Computed values

According to r²SCAN, BaSn2Ge (Cmcm) has a net magnetic moment of 0.00 μB per atom. At the rev-vdW-DF2 level, BiSb3O6 (Cm) shows a net magnetic moment of 0.00 μB per atom. At the r²SCAN level, Rb2Si3O7 (R-3m) shows a net magnetic moment of 0.00 μB per atom. According to r²SCAN, BaAu2 (P6/mmm) has a net magnetic moment of 0.00 μB per atom. At the r²SCAN level, Zr3IrGa5 (P-62m) shows a net magnetic moment of 0.00 μB per atom. At the r²SCAN+rVV10 level, Hf2TaTe2 (I4/mmm) shows a net magnetic moment of 0.00 μB per atom. According to LDA, Y2IrI2 (P-3m1) has a net magnetic moment of 0.00 μB per atom. According to r²SCAN+rVV10, Pb5Bi2 (R-3m) has a net magnetic moment of 0.00 μB per atom. At the PBEsol level, MgRh6Ir (Fm-3m) shows a net magnetic moment of 0.00 μB per atom. According to r²SCAN+D4, Ti2N2IBr (Cmcm) has a net magnetic moment of 0.00 μB per atom. According to r²SCAN+rVV10, NaAlS2 (C2/c) has a net magnetic moment of 0.00 μB per atom. According to r²SCAN+rVV10, WO2Br2 (Cc) has a net magnetic moment of 0.00 μB per atom. According to r²SCAN+rVV10, BaLa3SnSe3 (Pm-3m) has a net magnetic moment of 0.00 μB per atom. At the PBEsol level, Zr3Re3Si2B (P-62m) shows a net magnetic moment of 0.00 μB per atom. According to r²SCAN+rVV10, InI3 (R-3) has a net magnetic moment of 0.00 μB per atom. According to r²SCAN, Mo3SiP5 (P31m) has a net magnetic moment of 0.00 μB per atom. At the PBEsol level, PtZnGe (R-3m) shows a net magnetic moment of 0.00 μB per atom. According to r²SCAN, HfNbCAs (P-3m1) has a net magnetic moment of 0.00 μB per atom. At the PBEsol level, Sc3BeC4 (Immm) shows a net magnetic moment of 0.00 μB per atom. At the r²SCAN+D4 level, Ge2Sb2Te5 (Cm) shows a net magnetic moment of 0.00 μB per atom. According to r²SCAN, YZrN2 (P4/mmm) has a net magnetic moment of 0.00 μB per atom. At the r²SCAN level, CaCuPH (P-6m2) shows a net magnetic moment of 0.00 μB per atom. At the r²SCAN level, OsSe2 (Pnnm) shows a net magnetic moment of 0.00 μB per atom. At the r²SCAN level, Ca3IrPt2Sn3 (P-62m) shows a net magnetic moment of 0.00 μB per atom. According to r²SCAN, MgAg7 (P4/mmm) has a net magnetic moment of 0.00 μB per atom. According to r²SCAN+rVV10, RbNaAl2Se4 (I422) has a net magnetic moment of 0.00 μB per atom. According to r²SCAN, SrCaLaH7 (P3m1) has a net magnetic moment of 0.00 μB per atom. At the vdW-DF3-opt2 level, BiCdSe2I (C2/m) shows a net magnetic moment of 0.00 μB per atom. At the r²SCAN+D4 level, Hf2GeN2I4 (Pm) shows a net magnetic moment of 0.00 μB per atom. At the r²SCAN level, KLiO (P63/mmc) shows a net magnetic moment of 0.00 μB per atom. At the r²SCAN level, CaY2GeCl4 (P-3m1) shows a net magnetic moment of 0.00 μB per atom. At the r²SCAN level, SrCaRh4 (F-43m) shows a net magnetic moment of 0.00 μB per atom.